SnSiO4 (C2), at 4.5 GPa
functional: PBE0@PBE
calculated band-gap energy: 5.29 eV

Ba2LaAu3O7 (Pmmm, no. 47), lattice parameters set to Ba2LaCu3O7 values
functional: BLYP
mean density of states in a window of roughly ±0.4 eV centred on EF: 0.101 states/eV per atom

Ge2SbScSe5, sheet, -1% biaxial strain in its plane
functional: DFT-PBEsol
calculated band-gap energy: 0.71 eV

Zn2TeS (P4/mmm, no. 123)
functional: DFT-PBE
mean density of states in a window of roughly ±0.2 eV centred on EF: 0.297 states/eV per atom
mean Fermi velocity ⟨vF⟩: 5.490 10⁵ m/s